DFT results

With HSE06 on r²SCAN geometries, we obtain for an O atom (bonded to 1 In and 2 Ga at 1.82 to 2.26 Å) in amorphous InGaZnO4 of low density (4.75 g/cm³) (defect-free, quenched sample 6) (remark: such values missed their lab check; a learned potential made the glass) a ¹⁷O QCC (C_Q) of 5.73 MHz.

With r2SCAN meta-GGA, we obtain for an O atom (bonded to 2 In and 2 Ga at 1.88 to 2.37 Å) in amorphous In-Ga oxide (In:Ga = 1:1) (defect-free, quenched sample 3) (remark: such values missed their lab check; a learned potential made the glass) a ¹⁷O QCC (C_Q) of -2.29 MHz and an EFG asymmetry parameter η of 0.87.

With r2SCAN meta-GGA, we obtain for an O atom (bonded to 3 Ga; 2.55 Å from the defect) at an O vacancy (charge 0; the missing O was bonded to 3 Ga; nearest metals Ga at 1.1 Å, Ga at 1.7 Å, Ga at 2.6 Å, Ga at 3.1 Å and Ga at 3.5 Å) in Ga$_{2}$O$_{3}$ in the amorphous phase (remark: such values missed their lab check; a learned potential made the glass) a ¹⁷O QCC (C_Q) of 5.46 MHz and an EFG asymmetry parameter η of 0.22.

Calculations on an O atom (bonded to 1 In, 1 Ga and 1 Zn; 3.63 Å from the defect) at an O vacancy holding one H (charge +1; as H on metal; the missing O was bonded to 3 Ga and 1 Zn; nearest metals Ga at 1.8 Å, Ga at 2.2 Å, Ga at 2.3 Å, Zn at 2.3 Å and Ga at 2.9 Å) in non-crystalline In–Ga–Zn oxide with [In]:[Ga]:[Zn] = 1:3:2 with r2SCAN meta-GGA (remark: such values missed their lab check; a learned potential made the glass) yield a ¹⁷O QCC (C_Q) of 3.30 MHz and an EFG asymmetry parameter η of 0.44.

With r²SCAN with semicore states, we obtain for an O atom (bonded to 1 In, 1 Ga and 2 Zn at 1.95 to 2.18 Å) in non-crystalline In–Ga–Zn oxide with [In]:[Ga]:[Zn] = 3:1:2 (pristine structure from quench run 6) (remark: such values missed their lab check; a learned potential made the glass) a ¹⁷O QCC (C_Q) of 0.76 MHz.

With LAK on r²SCAN geometries, we obtain for an O atom (bonded to 2 Ga and 1 Zn; 2.68 Å from the defect) at interstitial H (charge +1; as a hydroxyl; nearest metals Zn at 2.4 Å, Zn at 2.4 Å, Zn at 2.5 Å, Ga at 2.6 Å and Ga at 2.7 Å) in amorphous Ga-Zn-O with Ga:Zn = 1:1 (remark: such values missed their lab check; a learned potential made the glass; includes a lasting rearrangement of the glass) a ¹⁷O QCC (C_Q) of 4.33 MHz.

Calculations on an O atom (bonded to 2 In and 1 Ga at 1.85 to 2.20 Å) in amorphous In-Ga-Zn oxide (In:Ga:Zn = 1:1:2) (defect-free, quenched sample 1) with HSE06 on r²SCAN geometries (remark: such values missed their lab check; a learned potential made the glass) yield a ¹⁷O QCC (C_Q) of 4.32 MHz.

Calculations on an O atom (bonded to 3 In and 1 Ga; 3.76 Å from the defect) at an O vacancy (charge +2; the missing O was bonded to 3 In and 1 Zn; nearest metals Zn at 2.1 Å, In at 2.2 Å, In at 2.3 Å, In at 2.3 Å and Ga at 3.4 Å) in non-crystalline In–Ga–Zn oxide with [In]:[Ga]:[Zn] = 10:1:1 with HSE06 on r²SCAN geometries (remark: such values missed their lab check; a learned potential made the glass) yield a ¹⁷O QCC (C_Q) of -1.43 MHz.

With HSE06 on r²SCAN geometries, we obtain for an O atom (bonded to 3 In; 2.92 Å from the defect) at interstitial H (charge +1; as a hydroxyl; nearest metals Ga at 2.4 Å, In at 2.6 Å, In at 2.6 Å, In at 2.9 Å and Ga at 3.2 Å) in non-crystalline In–Ga–Zn oxide with [In]:[Ga]:[Zn] = 4:1:1 (remark: such values missed their lab check; a learned potential made the glass) a ¹⁷O QCC (C_Q) of 6.37 MHz.

Calculations on an O atom (bonded to 2 Ga and 1 Zn at 1.81 to 2.07 Å) in amorphous Ga-Zn oxide (Ga:Zn = 5:1) (defect-free, quenched sample 2) with r²SCAN with semicore states (remark: such values missed their lab check; a learned potential made the glass) yield a ¹⁷O QCC (C_Q) of -4.29 MHz.

Calculations on an O atom (bonded to 2 In, 1 Ga and 1 Zn at 1.91 to 2.25 Å) in non-crystalline In–Ga–Zn oxide with [In]:[Ga]:[Zn] = 2:1:2 (pristine structure from quench run 3) with r2SCAN meta-GGA (remark: such values missed their lab check; a learned potential made the glass) yield a ¹⁷O QCC (C_Q) of 1.92 MHz and an EFG asymmetry parameter η of 0.57.

With LAK on r²SCAN geometries, we obtain for an O atom (bonded to 1 In and 3 Zn; 2.84 Å from the defect) at an O vacancy holding one H (charge +1; as H on metal; the missing O was bonded to 1 In and 3 Zn; nearest metals Zn at 1.9 Å, Zn at 2.0 Å, Zn at 2.1 Å, Zn at 2.7 Å and In at 3.0 Å) in amorphous In-Zn-O with In:Zn = 1:1 (remark: such values missed their lab check; a learned potential made the glass; includes a lasting rearrangement of the glass) a ¹⁷O QCC (C_Q) of 2.85 MHz.